First-principles data

4H-SiC (P6₃mc, No. 186), S on the C site, 4H polytype, charge +1, spin 1/2, on the hexagonal site of C, about Cs symmetry
functional: r2SCAN on HSE06 geometries
spin population summed over all C atoms: 0.27 electrons
spin population summed over all S atoms: 0.02 electrons
spin population summed over all Si atoms: 0.71 electrons

bare GaN(10-10), C atom (bonded to 3 H and Al; one of 2 alike) of intact adsorbed AlMe2(OiPr), coverage 1.01 per nm²
functional: PBEsol ΔSCF on r2SCAN+rVV10 geometries
remark: not checked against measurements; at best metastable, as a reacted form is lower
C 1s core-level shift (CLS) referenced to C coordinated by 3 H and Al in the free Al(CH3)2(OiPr) molecule: -1.82 eV